First-principles data

[vdW-DF-C09] rhombohedral In2S3 (space group R-3c, No. 167), Pt_In center, site fraction 1/12 (remark: doubtful: it includes the strain energy of another functional's geometry): ΔE_sub = 1.42 eV